Simulation summary

| Crystal | Space group | Method | E_form [eV per atom] |
|---|---|---|---|
| cadmium zinc beryllium sulfide CdZn₂Be₂S₅ | C2 | r²SCAN | -1.02 |